Simulation summary

[PBEsol] C diffusion along the Σ9 (221)[1-10] symmetric tilt grain boundary in fcc Ag (remark: the same calculation in r2SCAN missed its lab check): ΔE_sub of C relative to the most stable C state there = 0.56 eV, interstitial C energy relative to the most stable C site there = 0.00 eV
[r2SCAN+rVV10] bulk diffusion of C in Mo (remark: the same calculation in r2SCAN missed its lab check): ΔE_sub of C relative to the most stable C state there = 1.46 eV, interstitial C energy relative to the most stable C site there = 0.00 eV